1. DyIr2Si2 [P4/nmm]: r2SCAN plasma energy in r2SCAN 4.19 eV, resistivity at 300 K of a square wire 8 nm wide in r2SCAN 43.1 μΩ cm, phonon-limited resistivity at 77 K by Ziman's formula in r2SCAN 7.61 μΩ cm, Drude lifetime of the electrons at 300 K in r2SCAN 6.7 fs, rise of the phonon-limited resistivity with temperature at 300 K in r2SCAN 0.362 % per K, ratio of the highest to the lowest resistivity by direction in r2SCAN 3.76
2. tetragonal Ti<sub>2</sub>ReB<sub>2</sub> [P4/mbm]: the bands' velocities (r2SCAN, with PBEsol's spin-orbit correction) plasma energy in r2SCAN 3.78 eV